Computed values

Sn9Si7 (P3m1), at 2 GPa; HSE06; calculated Eg 0.00 eV
InGa7Se7S (P3m1), at 6 GPa; r2SCAN+D3(BJ); calculated Eg 1.04 eV
Sn2GePb (P-6m2), -1.6% biaxial strain in the (10-10) plane; HSE06; calculated Eg 0.00 eV
Zn3SSeTe (Imm2), +3% uniaxial strain along [010]; HSE06@PBE; calculated Eg 1.89 eV